Calculated properties

Crystal & Space group & System & Functional & Remark & Result \\
\hline
Co$_{3}$Ni(111) & #221 & 8.0 Å film & HSE06 & doubtful: the cells may be in different spin or electronic states, so their differences needn't come from the stated change & density of states within about 0.2 eV of the Fermi level 0.230 states/eV per atom; spin polarisation near the Fermi level 7.74 %; largest spin moment on one atom 2.188 μB \\
La$_{4}$CuZn & #123 & - & r2SCAN & - & volume 30.1 Å³ per atom \\